DFT results

La₄YIn₅ in P4/mmm, (110) surface, film thickness 5.4 Å
functional: r²SCAN+D3(BJ)+SOC
remark: doubtful: it includes the strain energy of another functional's geometry
surface energy: 0.97 J/m²

Na₂FeSe₂ in Ibam, neutral native Fe interstitial (Feᵢ), 30 atoms/cell
functional: vdW-DF2
remark: not the ground state
net spin moment of the cell: 26 μB
largest spin moment on one atom: 3.324 μB

CsNaTe in P4/nmm, (100) surface, film thickness 13.1 Å
functional: LDA
ionization potential: 3.99 eV

CaPd₂Au₄ in I4/mmm
functional: r²SCAN
lattice constant a: 6.933 Å
lattice constant c: 5.396 Å
density: 13.33 g/cm³
mean distance to the nearest neighbour: 2.781 Å
shortest distance between two atoms: 2.698 Å

Sr₂MgPd₄Si₃ in P-4m2
functional: rev-vdW-DF2
density of states within about 0.4 eV of the Fermi level: 0.523 states/eV per atom

ScAgAs₂, (101)-oriented slab, ca. 11 Å thick, in the ordered crystal's own setting
functional: r²SCAN
calculated band gap: 0.00 eV

E-phase TiNiSi, neutral Ni-on-Si antisite (Ni_Si), 24 atoms/cell
functional: WC
density of states within about 0.4 eV of the Fermi level: 0.704 states/eV per atom

Ca₄YIn₅ in P4/mmm
functional: GGA-PBEsol
remark: without LO-TO splitting
top optical phonon: 185 cm⁻¹

TaPt₂Se₃Te₃ in Cm
functional: OFR2
density of states within about 0.2 eV of the Fermi level: 0.479 states/eV per atom

V₂MoAu in P4/nmm, (101) surface, film thickness 9.0 Å
functional: GGA-PBEsol
surface energy: 2.71 J/m²

La₂Pd₄Ge₃Si in P-4m2
functional: optB88-vdW
density of states within about 0.4 eV of the Fermi level: 0.536 states/eV per atom

NaAg3HfS4 in P-43m, Hg substituting for Na, 1 in 4
functional: HSE06
remark: doubtful: it includes the strain energy of another functional's geometry
substitution energy: 3.17 eV

SrClBr in P4/nmm, neutral Br-on-Cl antisite, 24-atom cell, from the pure elements
functional: PBEsol+D3(BJ)
remark: doubtful: it includes the strain energy of another functional's geometry
defect formation energy: 0.27 eV

AgInSe₂ (AISe) in R-3m, Pb-for-In substitution (Pb_In), on 1 of 7 sublattice sites
functional: HSE06
density of states within about 0.4 eV of the Fermi level: 0.321 states/eV per atom

ScZrIn in I4mm, (100) surface, film thickness 6.6 Å
functional: vdW-DF2
density of states within about 0.2 eV of the Fermi level: 1.484 states/eV per atom

SrCaNiZn in R3m, (11-20) surface, 8.3 Å film
functional: GGA-PBEsol
surface energy: 0.75 J/m²

Fe₃Pt₂Pd₂Ni₃ in P4mm, Co-for-Ni substitution (Co_Ni) (next to 4 Fe, 4 Ni and 4 Pt), 16.7% Co doping
functional: GGA-PBEsol
density of states within about 0.4 eV of the Fermi level: 1.063 states/eV per atom
spin polarisation near the Fermi level: -46.75 %
largest spin moment on one atom: 2.987 μB

BeTlBr₃ in C2/m, (001) surface, film thickness 5.4 Å
functional: LDA
electron affinity: 3.11 eV

InGaAs₂ in R3, neutral native As interstitial (Asᵢ), relative to the pure elements, supercell of 32 atoms
functional: LDA
remark: doubtful: it includes the strain energy of another functional's geometry
defect formation energy: 1.63 eV

Hf₃CN₂ in P-1, neutral missing Hf atom (v_Hf) (site 1 of 4), 24 atoms/cell
functional: r²SCAN
density of states within about 0.4 eV of the Fermi level: 0.167 states/eV per atom

Y₇Au₂Te₂ in Imm2, Al-for-Au substitution (Al_Au), on 1 of 6 sublattice sites
functional: r²SCAN+rVV10+SOC
remark: doubtful: it includes the strain energy of another functional's geometry
substitution energy: 1.26 eV

In₂Ga₅PAs₆ in R3m, neutral native As interstitial (Asᵢ), relative to the pure elements, supercell of 42 atoms
functional: SevenNet-0 (machine-learned potential)
defect formation energy: 1.82 eV

Ti₃Mo₅ in C2/m
functional: vdW-DF3-opt1
remark: doubtful: it includes the strain energy of another functional's geometry
energy of formation: -0.12 eV per atom

HgZn4S4Se in Imm2, (100) surface, 7.8 Å film
functional: r²SCAN
mean distance to the nearest neighbour: 2.319 Å
distance between the film's outermost nuclei: 6.508 Å
shortest distance between two atoms: 2.273 Å

Cu2HgSnTe4 in I-42m, Bi substituting for Sn, 1 in 4
functional: PBEsol+D3(BJ)
calculated gap between filled and empty levels: 0.000 eV

Zn₆S₅Se in C222, neutral missing S atom (v_S) (site 3 of 3), 24 atoms/cell
functional: DD-RSH-CAM
calculated widest gap near the Fermi level: 2.940 eV
calculated gap between filled and empty levels: 2.940 eV

LiUFe₄P₄ in Cmmm
functional: HSE06
density of states within about 0.4 eV of the Fermi level: 0.413 states/eV per atom

C40 tungsten silicide, Li-for-W substitution (Li_W), on 1 of 9 sublattice sites
functional: r²SCAN
substitution energy: 1.35 eV

RhPt2Zn in I4/mmm, (100) surface, 3.8 Å film
functional: PBEsol+DMFT
largest lasting moment of a d shell in the paramagnet: 0.249 μB
largest instantaneous moment of a d shell: 1.258 μB
mass enhancement of the quasiparticles: 1.162

Ru2Si in Pnma
functional: BEEF-vdW
remark: doubtful: it includes the strain energy of another functional's geometry
energy of formation: -0.39 eV per atom

Cs₂TlVSe₄ in I-42m, (100) surface, film thickness 4.2 Å
functional: r²SCAN
calculated band gap: 1.92 eV

YSc3Al3N7 in Cm, neutral Al vacancy (site 3 of 3), 42-atom cell
functional: r²SCAN
remark: doubtful: the moment doesn't fit the electron count, so bands are partly filled on this k-mesh
net spin moment of the cell: 2 μB
largest spin moment on one atom: 0.494 μB